## rhombohedral Ir₄Co(0001) slab in R3̄m, No. 166, d_slab = 10.8 Å
DFT (r2SCAN) results
surface energy: 2.59 J/m²

## monoclinic Zr₂Ti₂N₃(001) slab in C2/m, No. 12, d_slab = 10.2 Å
hybrid DFT (HSE06) results
remark: doubtful: it includes the strain energy of another functional's geometry
surface energy: 2.09 J/m²

## Sc5Co in C2/m, (100) surface, 20.3 Å film
PET-OMat-S (machine-learned potential) results
surface energy: 0.83 J/m²

## RbK4F5 in C2/m, (110) surface, 10.8 Å film
hybrid DFT (HSE06) results
surface energy: 0.45 J/m²

## tetragonal CoPtCu₂(110) slab in P4mm, No. 99, d_slab = 7.5 Å
hybrid DFT (HSE06) results
remark: doubtful: it includes the strain energy of another functional's geometry
surface energy: 1.64 J/m²

## orthorhombic KAuSe(010) slab in Cmcm, No. 63, d_slab = 8.1 Å
DFT-PBEsol results
surface energy: 0.19 J/m²

## orthorhombic P₄N₆O(010) slab in Pnnm, No. 58, d_slab = 6.9 Å
hybrid DFT (HSE06) results
surface energy: 1.15 J/m²

## cubic LiNi₂Si(110) slab in Fm3̄m, No. 225, d_slab = 5.8 Å
optB88-vdW results
remark: doubtful: it includes the strain energy of another functional's geometry
surface energy: 1.54 J/m²